β-Si3N4(0001) with 6.0 NH2 and 6.0 NH per nm², N atom (in C3H12HfN3; bonded to 2 H and Hf; one of 2 alike) of the adsorbed product of the step N-Hf(NH2)(NEtMe)2* + NH3 → N-Hf(NH2)2(NEtMe)* + HNEtMe (earlier: Hf(NEtMe)4 binds at N-H and loses NEtMe as HNEtMe, then NH3 replaces the grafted group's NEtMe with NH2, releasing HNEtMe), coverage 0.67 per nm² by HSE06 ΔSCF on r2SCAN+rVV10 geometries (remark: not checked against measurements; the product may have lower forms) => ΔE<sub>B</sub>(N 1s) relative to N bound to 3 H in NH<sub>3</sub>(g) -4.19 eV
pristine aluminum (111) substrate, N atom (bonded to 2 C, and to Al of the surface) of intact adsorbed pyridine, coverage 0.91 per nm² by RPBE ΔSCF on r2SCAN+rVV10 geometries (remark: not checked against measurements) => core-level N 1s binding-energy shift (relative to N bonded to 2 C in gaseous pyridine, after adding the adsorbate-free surface's work function) -1.24 eV
bare amorphous InGaZnO4, N atom (bonded to 3 Si, and to Zn of the surface) of intact adsorbed trisilylamine, coverage 0.86 per nm² by HSE06 ΔSCF on r2SCAN+rVV10 geometries (remark: not checked against measurements; one small patch, and a learned potential made the glass; at best metastable, as a reacted form is lower) => ΔE<sub>B</sub>(N 1s) relative to N bound to 3 Si in SiH<sub>3</sub>(NSi<sub>2</sub>H<sub>6</sub>)(g) -0.22 eV
alpha-Al2O3 (R-3c), N on O's site next to N on O's site, charge 0, atom: N with 1 N at 1.72 Å and 4 Al at 1.89 to 2.18 Å, part of the defect by HSE06 ΔSCF on r2SCAN geometries (remark: such values missed their lab check) => N 1s core-level shift with respect to N_O in the -1 charge state 3.03 eV
Si<sub>4</sub>O<sub>5</sub>N<sub>2</sub>-on-silicon system with (001) substrate orientation, N atom (bonded to 3 Si at 1.70 to 1.72 Å; 4.7 Å from the defect's centre; 3.7 Å into the amorphous Si4O5N2 from the interface) at interstitial H (charge -1; 4.2 Å into the amorphous Si4O5N2 from the interface) in a stack by PBEsol ΔSCF on HSE06 geometries (remark: atoms' shifts narrowly missed their lab check; one small model of the interface) => ΔBE (N 1s, same atom, with defect minus without) -0.32 eV, N 1s chemical shift due to initial-state effects, relative to the same atom in the defect-free system -0.30 eV, ΔE<sub>B</sub>^final(N 1s), screening term only, vs. the same atom without the defect -0.02 eV
distorted form of the adsorbate-free c-TaN(100) surface, N atom (bonded to 2 C and Si, and to Ta of the surface; one of 2 alike) of intact adsorbed SiMe2(NMe2)2, coverage 0.65 per nm² by r2SCAN ΔSCF on r2SCAN+rVV10 geometries (remark: not checked against measurements; the thin slab distorts; the surface is metastable, as it has a lower form; partly dissociated, with a bond stretched by over 18%; the slab is probably too thin, so it may be 0.4 eV off; the hole is probably overscreened in this small cell) => N 1s XPS chemical shift vs. N bonded to 2 C and Si in BDMADMS vapor with the adsorbate-free surface's work function added -1.00 eV, final-state (screening) part of the N 1s shift (relative to N bonded to 2 C and Si in gaseous SiMe2(NMe2)2, after adding the adsorbate-free surface's work function) -2.33 eV
clean Si(100)-p(2×2) surface with asymmetric dimers, N atom (bonded to 2 H and N, and to Si of the surface) of intact adsorbed N2H4, coverage 0.85 per nm² by HSE06 ΔSCF on r2SCAN+rVV10 geometries (remark: not checked against measurements; at best metastable, as a reacted form is lower) => ΔBE(N 1s) vs. N bonded to 2 H and N in N<sub>2</sub>H<sub>4</sub>(g) 1.14 eV
slab of Al<sub>0.25</sub>Ga<sub>0.75</sub>N with Si<sub>3</sub>N<sub>4</sub>-covered polar faces, N atom (bonded to 3 Ga at 1.86 to 1.88 Å; 4.0 Å from the defect's centre; 0.8 Å into the Al0.25Ga0.75N from the interface at the N face (000-1) of Al0.25Ga0.75N) at a Si dangling bond (backed by three N) (charge -1; 1.0 Å into the amorphous Si3N4 from the interface at the N face (000-1) of Al0.25Ga0.75N) in a stack by r2SCAN ΔSCF on HSE06 geometries (remark: atoms' shifts narrowly missed their lab check; one small model of the interface) => N 1s CLS vs. the mean BE in the defect-free Al<sub>0.25</sub>Ga<sub>0.75</sub>N interior -1.10 eV
α-cristobalite SiO2(101) with 4.9 single silanols per nm², N atom (in C6H17HfN2O2; bonded to 2 C and Hf; one of 2 alike) of the adsorbed product of the step O-Hf(NEtMe)3* + H2O2 → O-Hf(NEtMe)2(OOH)* + HNEtMe (earlier: Hf(NEtMe)4 binds at O-H and loses NEtMe as HNEtMe), coverage 0.61 per nm² by PBEsol ΔSCF on r2SCAN+rVV10 geometries (remark: not checked against measurements; the product may have lower forms) => N 1s core-electron binding energy (CEBE) relative to that of N with 2 C and one Hf as bonded neighbors in the free TEMAH molecule 0.07 eV
wurtzite GaN (P6<sub>3</sub>mc), N vacancy defect neighboring Ge substituting for Ga, charge 0, atom: N with 3 Ga at 1.93 to 1.96 Å and 1 Ge at 1.98 Å, 2.0 Å from the defect by r2SCAN ΔSCF (remark: such values missed their lab check) => ΔE<sub>B</sub>(N 1s) relative to the perfect crystal -0.16 eV, initial-state N 1s binding-energy shift with respect to the pristine crystal 0.02 eV, final-state contribution to the N 1s core-level shift relative to the perfect crystal -0.18 eV
Ru(0001), with a full layer of H in fcc hollows, N atom (bonded to 2 H, and to 2 Ru of the surface) of intact adsorbed NH2, coverage 0.99 per nm² by r2SCAN ΔSCF on r2SCAN+rVV10 geometries (remark: not checked against measurements; at best metastable, as a reacted form is lower; a bond of the surface opens) => work-function-corrected N 1s binding energy shift vs. N with 3 bonded H neighbours in NH<sub>3</sub> vapour (Φ of the adsorbate-free surface added) -2.40 eV, initial-state N 1s binding energy shift (vs. N bound to 3 H in gaseous NH<sub>3</sub>, work function of the adsorbate-free surface added) 2.32 eV, screening contribution to the N 1s binding energy shift with respect to N bound to 3 H in gaseous NH<sub>3</sub>, with the work function of the adsorbate-free surface added -4.72 eV
TiN(001)/a-ZrO<sub>2</sub>/TiN(001) stack with 5.2 extra O atoms per nm², N atom (bonded to 5 Ti at 1.98 to 2.44 Å; 2.7 Å from the defect's centre; in the electrode's outer plane) at interstitial O (1.9 Å into the amorphous ZrO2 from the electrode's outer plane) in a stack by r2SCAN ΔSCF (remark: atoms' shifts narrowly missed their lab check; one small model of the interface; includes a wider rearrangement of the stack) => ΔBE (N 1s, same atom, with defect minus without) -0.27 eV
zinc-blende GaAs (F-43m), Si substituting for As neighboring N substituting for As, charge -1, atom: N with 4 Ga at 2.05 to 2.10 Å, part of the defect by r2SCAN ΔSCF (remark: such values missed their lab check; one k-point can split like atoms by about 0.3 eV) => N 1s core-level shift with respect to N_As in the 0 charge state -0.28 eV, initial-state N 1s binding-energy shift with respect to the N_As defect with charge 0 -0.28 eV, final-state contribution to the N 1s core-level shift relative to N on the As site in charge state 0 0.00 eV
hydroxyl-covered monoclinic ZrO<sub>2</sub>(-111) with a bridging OH density of 4.5 × 10¹⁴ cm⁻², N atom (in C6H17N2OZr; bonded to 2 C and Zr, and to Zr of the surface) of the adsorbed product of the step O-Zr(NEtMe)3* + H2O → O-Zr(NEtMe)2(OH)* + HNEtMe (earlier: Zr(NEtMe)4 binds at O-H and loses NEtMe as HNEtMe), coverage 0.75 per nm² by HSE06 ΔSCF on r2SCAN+rVV10 geometries (remark: not checked against measurements; the product may have lower forms) => N 1s core-electron binding energy shift ΔCEBE relative to N with 2 C and Zr as bonded neighbours in Zr(NEtMe)4 vapour 0.14 eV
BN (F-43m), N vacancy defect neighboring Si substituting for B, charge +2, atom: N with 3 B at 1.56 to 1.59 Å and 1 Si at 1.74 Å, 1.7 Å from the defect by HSE06 ΔSCF on r2SCAN geometries (remark: such values missed their lab check) => ΔE<sub>B</sub>(N 1s) relative to the perfect crystal 1.26 eV
clean monoclinic HfO<sub>2</sub>(-111) surface, N atom (bonded to 2 C and Hf; one of 2 alike) of intact adsorbed Hf(NMe2)4, coverage 0.76 per nm² by HSE06 ΔSCF on r2SCAN+rVV10 geometries (remark: not checked against measurements) => N 1s core-level shift with respect to N bound to 2 C and Hf in gas-phase Hf(NMe2)4 -0.64 eV
TiN(111) covered by 2/3 ML O + 1/3 ML OH, both on the N sites that continue the bulk lattice, N atom (in C8H27MoN4; bonded to H, 2 C and Mo; donating 2 H bonds to O; one of 3 alike) of reacted Mo(NMe2)4 (turned into C8H27MoN4 (with H3 from the slab, on O)), coverage 1.08 per nm² by r2SCAN ΔSCF on r2SCAN+rVV10 geometries (remark: not checked against measurements; an idealized termination; other products may be lower; the hole is probably overscreened in this small cell) => core-level N 1s binding-energy shift (relative to N bonded to 2 C and Mo in gaseous Mo(NMe2)4, after adding the adsorbate-free surface's work function) 0.76 eV, final-state (screening) part of the N 1s shift (relative to N bonded to 2 C and Mo in gaseous Mo(NMe2)4, after adding the adsorbate-free surface's work function) -0.94 eV
bare AlN(10-10) surface, N atom (in C6H18HfN3; bonded to 2 C and Hf, and to Al of the surface; one of 2 alike) of the adsorbed product of the step Hf(NMe2)4 → Hf(NMe2)3* + NMe2*, coverage 1.08 per nm² by PBEsol ΔSCF on r2SCAN+rVV10 geometries (remark: not checked against measurements; the product may have lower forms) => N 1s core-level shift with respect to N bound to 2 C and Hf in gas-phase Hf(NMe2)4 0.66 eV
p(2×1)-O/Mo(110) (0.5 ML, threefold hollow), N atom (in N2; bonded to N, and to Mo of the surface) of reacted N2O (split into N2 (on Mo) and O (on Mo)), coverage 0.89 per nm² by RPBE ΔSCF on r2SCAN+rVV10 geometries (remark: not checked against measurements; other products may be lower) => N 1s XPS chemical shift referenced to N bonded to N in gas-phase N<sub>2</sub>O, with the work function of the surface without adsorbate added -3.32 eV
slab of GaN with Si<sub>3</sub>N<sub>4</sub>-covered polar faces, N atom (bonded to 2 Si at 1.69 Å with an angle of 131°; 4.8 Å from the defect's centre; 1.6 Å into the amorphous Si3N4 from the interface at the N face (000-1) of GaN) at an N vacancy (charge -1; 5.5 Å into the amorphous Si3N4 from the interface at the Ga face (0001) of GaN) in a stack by PBEsol ΔSCF on HSE06 geometries (remark: atoms' shifts narrowly missed their lab check; one small model of the interface; includes a wider rearrangement of the stack; atoms move off their sites; a bond of the stack has broken) => ΔBE (N 1s, same atom, with defect minus without) -0.13 eV, N 1s chemical shift due to initial-state effects, relative to the same atom in the defect-free system -0.13 eV, ΔE<sub>B</sub>^final(N 1s), screening term only, vs. the same atom without the defect 0.00 eV
bare RuAl(110), N atom (bonded to C and N, and to Ru of the surface) of intact adsorbed benzotriazole, coverage 1.00 per nm² by PBEsol ΔSCF on r2SCAN+rVV10 geometries (remark: not checked against measurements) => core-level N 1s binding-energy shift (relative to N bonded to N and C in gaseous benzotriazole, after adding the adsorbate-free surface's work function) -0.96 eV
diamond (C), N at a substitutional site neighboring As at a substitutional site, charge 0, atom: N with 2 C at 1.38 Å and 1 As at 1.70 Å, part of the defect by r2SCAN ΔSCF (remark: such values missed their lab check) => N 1s core-level shift with respect to N_C in the +1 charge state -5.33 eV, initial-state N 1s binding-energy shift with respect to the N_C defect with charge +1 -5.81 eV, final-state contribution to the N 1s core-level shift relative to N on the C site in charge state +1 0.48 eV
clean (010)-oriented NiSi surface (Pnma convention, b shorter than a and c), N atom (bonded to 3 Si, and to Si of the surface) of intact adsorbed trisilylamine, coverage 0.89 per nm² by RPBE ΔSCF on r2SCAN+rVV10 geometries (remark: not checked against measurements; the thin slab distorts; the surface is metastable, as it has a lower form; partly dissociated, with a bond stretched by over 18%; at best metastable, as a reacted form is lower) => work-function-corrected N 1s binding energy shift vs. N with 3 bonded Si neighbours in SiH<sub>3</sub>(NSi<sub>2</sub>H<sub>6</sub>) vapour (Φ of the adsorbate-free surface added) -0.69 eV
SiO<sub>2</sub>-covered Si<sub>3</sub>N<sub>4</sub> (model 2), N atom (bonded to 3 Si at 1.75 to 1.79 Å; 1.8 Å from the defect's centre; 1.3 Å into the amorphous Si3N4 from the interface) at a Si dangling bond (backed by three N) (charge 0; spin moment 1 μB; 2.4 Å into the amorphous Si3N4 from the interface) in a stack by PBEsol ΔSCF on HSE06 geometries (remark: atoms' shifts narrowly missed their lab check; one small model of the interface; the mean of any spin-split line) => E<sub>B</sub> − ⟨E<sub>B</sub>⟩ for N 1s (average taken inside the amorphous Si<sub>3</sub>N<sub>4</sub> without the defect) 0.30 eV
pristine copper (111) substrate, N atom (bonded to 2 C and Si) of intact adsorbed SiH3(NiPr2), coverage 1.14 per nm² by RPBE ΔSCF on r2SCAN+rVV10 geometries (remark: not checked against measurements; at best metastable, as a reacted form is lower) => N 1s core-level shift (CLS) referenced to N coordinated by 2 C and Si in gas-phase SiH<sub>3</sub>(NiPr<sub>2</sub>), aligned to the vacuum level by adding the adsorbate-free surface's work function -0.88 eV
Al<sub>0.25</sub>Ga<sub>0.75</sub>N coherently grown on (0001)-oriented GaN, N atom (bonded to 1 Al at 1.89 Å and 3 Ga at 1.95 Å; 5.1 Å from the defect's centre; 4.2 Å into the Al0.25Ga0.75N from the interface at the N face (000-1) of GaN) at an N vacancy (charge 0; spin moment 1 μB; 0.9 Å into the GaN from the interface at the N face (000-1) of GaN) in a stack by HSE06 ΔSCF (remark: atoms' shifts narrowly missed their lab check; one small model of the interface; the alloy is an ordered stand-in; the mean of any spin-split line) => ΔBE (N 1s, same atom, with defect minus without) 0.05 eV
bare CoSi2(111), ending in a Si-Co-Si trilayer, N atom (in C6H18N3Si; bonded to 2 C and Si) of reacted SiH(NMe2)3 (split into C6H18N3Si (on Co and Si) and H (on Co)), coverage 0.91 per nm² by r2SCAN ΔSCF on r2SCAN+rVV10 geometries (remark: not checked against measurements; other products may be lower; the hole is probably overscreened in this small cell) => ΔE<sub>B</sub>(N 1s) relative to gas-phase 3DMAS (N bound to 2 C and Si), with Φ of the adsorbate-free surface added to the adsorbate's E<sub>B</sub> 0.51 eV, final-state (screening) part of the N 1s shift (relative to N bonded to 2 C and Si in gaseous SiH(NMe2)3, after adding the adsorbate-free surface's work function) -1.78 eV